Task: estimate the r²SCAN result for a Co_In center in ordered In₀.₅Al₀.₅P (No. 115).
Answer: distance from the Co atom to its nearest neighbour, P (charge +1) 2.26 Å, displacement of the Co atom from the lattice site (charge +1) 0.01 Å, distance from the Co atom to its nearest neighbour, P (charge 0) 2.29 Å, displacement of the Co atom from the lattice site (charge 0) 0.01 Å, distance from the Co atom to its nearest neighbour, P (charge -1) 2.34 Å and displacement of the Co atom from the lattice site (charge -1) 0.01 Å